Ti5In3 in #65, neutral In_i center, 32 atoms/cell / r2SCAN / largest shift of a host atom 0.924 Å
NbRh5Si in #123, neutral Rh_Si center, 28 atoms/cell / HSEsol / density of states within about 0.4 eV of the Fermi level 0.620 states/eV per atom
MoRuAl4 in Cmmm, (100) surface, 6.8 Å film / vdW-DF-C09 (remark: doubtful: it includes the strain energy of another functional's geometry) / surface energy 2.03 J/m2
BaZnCl4 (001) surface in #60, thickness t = 10.2 Å / HSE12 / electron affinity 2.40 eV
LaPdCuSn2 (100) surface in #129, thickness t = 9.0 Å / r2SCAN / mean distance to the nearest neighbour 2.727 Å / distance between the film's outermost nuclei 7.332 Å / shortest distance between two atoms 2.581 Å
IrPtGe4 (110) surface in #141, thickness t = 6.3 Å / HSE06 (remark: doubtful: it includes the strain energy of another functional's geometry) / surface energy 1.12 J/m2
KH3Cu2P2O8F2 in #12, neutral V_O center (site 3 of 3), 36 atoms/cell / MS-B86bl / calculated widest gap near the Fermi level 2.556 eV / calculated gap between filled and empty levels 0.659 eV
Ti3WCo2 in #123 / HSE06 / density of states within about 0.4 eV of the Fermi level 0.615 states/eV per atom